Simulation summary

Compound & Space group & Case & Theory & Result & measured \\
\hline
FeV2O7 & C2/c & - & r2SCAN+U & density 2.90 g/cm³ & - \\
CuSO4 (copper sulfate) & P2_1/m, no. 11 & - & DFT (r2SCAN) & largest atomic moment 0.71 μB; magnetisation 0.00 T; lead of parallel spins over the best other order -16 meV per magnetic atom & CuSO4 (Pnma): ordered moment = 0.83 μB (for Cu, 4.2 K) \\
Fe2O3(OH) & P1, no. 1 & - & r2SCAN+U & magnetic moment 0.04 μB per atom & - \\
MnFeSiN3 & C2, no. 5 & - & DFT (r2SCAN) & volume 10.7 Å³ per atom & - \\
LaPdGe & P6_3/mmc, no. 194 & - & DFT (PBE) & magnetic moment 0.00 μB per atom & - \\
Na2BeSnS4 & Pc, no. 7 & - & DFT (r2SCAN) & computed least direct gap 2.96 eV & - \\
KPtSb & P6_3/mmc, no. 194 & - & r2SCAN+rVV10 & magnetic moment 0.00 μB per atom & - \\
Cs2AgNbS4 & I-4, no. 82 & - & hybrid DFT (HSE06) & computed least direct gap 2.35 eV & - \\
Cs2PbCrCl6 & P4/mnc & - & r2SCAN+U+rVV10 & formation energy -1.77 eV per atom & - \\
HfGeO4 (hafnium germanate) & Cmcm, no. 63 & - & DFT (PBE) & formation energy -2.43 eV per atom & - \\
Tl2HgSe2 & C2/m & - & r2SCAN+rVV10 & formation energy -0.30 eV per atom & - \\
K4BeP2 & R-3m, no. 166 & gap: HSE06, wavelength: 589, thickness: 500 & DFT (r2SCAN) & computed Kane energy of the transition across the least direct gap 0.00 eV & - \\
BaHgS2 & Pmc2_1, no. 26 & - & hybrid DFT (HSE06) & computed band gap 2.07 eV & - \\
CsNaGeF6 & F-43m, no. 216 & - & DFT (r2SCAN) & density 3.72 g/cm³; energy above competing phases 54 meV/atom; cohesive energy 4.13 eV/atom & - \\
ordered In1.5Al0.5F3 & Immm, no. 71 & - & DFT (r2SCAN) & formation energy -2.59 eV per atom & - \\
beta-Ca3Al2N4 & - & - & DD-r2SCANH & computed band gap 4.38 eV & - \\
FeGaAl & I4mm, no. 107 & - & DFT (r2SCAN) & formation energy -0.12 eV per atom & - \\
wurtz-kesterite Li2CoSnS4 & - & - & DFT (r2SCAN) & computed least direct gap 1.77 eV & band gap = 2.42 eV (monoclinic) \\
LuCuGe & P63mc & - & DFT (r2SCAN) & bulk modulus 105 GPa & - \\
V2ReO6 & P-31m, no. 162 & - & DFT (r2SCAN) & density 7.07 g/cm³; energy above competing phases 39 meV/atom; cohesive energy 6.04 eV/atom; states at Fermi level 0.37 per eV per atom & - \\
ordered AsSe0.5S0.5 & C2/c, no. 15 & - & hybrid DFT (HSE06) & computed least direct gap 2.27 eV & - \\
Gd2CHF & P3m1 & - & DFT (r2SCAN) & largest atomic moment 6.92 μB; magnetisation 0.00 T; lead of parallel spins over the best other order -2 meV per magnetic atom & - \\
K5Au4Cl & R-3m & - & hybrid DFT (HSE06) & computed band gap 0.99 eV & - \\
NaCa3RuO6 & R-3c, no. 167 & - & DFT (r2SCAN) & magnetisation μ0M in r2SCAN 0.00 T & - \\